DFT results

Calculations on brittle cleavage along a (111) sheet of Be solutes occupying Ir lattice sites in iridium (Ir) in Fm3̄m (3.91 Be per nm² or 1 per 4 primitive cells of the plane, neutral cell, cut between atomic planes 2.22 Å apart) with RPBE on rescaled r2SCAN geometries (remark: not checked against measurements) yield a change in the rigid work of separation per Be atom (from the pure crystal's) of 0.33 eV, a peak traction (in rigid separation, estimated at r2SCAN's peak opening) of 37.0 GPa and a relative change in the peak traction (from the pure crystal's, estimated at r2SCAN's peak opening) of -0.9 %.